Calculated properties

amorphous SiO₂ with 4.1×10¹⁴ OH/cm², reaction [C5H13O2Si]* + Ru(chd)(CO)3 → [C5H13O2Si]Ru(chd)(CO)2* + CO (Ru(chd)(CO)3 = tricarbonyl(1,3-cyclohexadiene)ruthenium) at a full inhibitor layer of trimethoxy(propyl)silane (bound by Si(nPr)(OMe)3 + H* → SiC5H13O2* + CH4O; 2.8 per nm²), less one molecule per cell,, lateral cell area: 1.45 nm² by optB88-vdW//r2SCAN+rVV10 (remark: not checked against measurements; one patch of a glass that a learned potential made; the slab has a lower form) → reaction energy (from the separated reactants to the adsorbed products) 0.55 eV
a-InGaZnO₄ (low density, 5.53 g/cc), O atom (bonded to 2 In and 1 Ga; 3.31 Å from the defect) at interstitial H (charge +1; as a hydroxyl; nearest metals In at 2.6 Å, Ga at 2.6 Å, In at 3.0 Å, Ga at 3.0 Å and Zn at 3.5 Å) by LAK on r2SCAN geometries (remark: such values missed their lab check; a learned potential made the glass; includes a lasting rearrangement of the glass) → quadrupole coupling C_Q of ¹⁷O 4.24 MHz